DFT results

Task: estimate the PET-OMATPES, in a cluster expansion on structures that the potential relaxed and DFT didn't result for Heusler Co2TiSn (space group Fm-3m) (pair: Sn Ti) (remark: or higher).
Answer: order–disorder transition temperature from an MLIP-based cluster expansion 4000 K and complete disordering temperature (MLIP-based cluster expansion) 4000 K

Task: estimate the PET-OMATPES, in a cluster expansion on structures that the potential relaxed and DFT didn't result for BaNi₂Si₂ (space group Cmcm) (pair: Ni Si) (remark: or higher).
Answer: order–disorder transition temperature from an MLIP-based cluster expansion 4000 K and complete disordering temperature (MLIP-based cluster expansion) 4000 K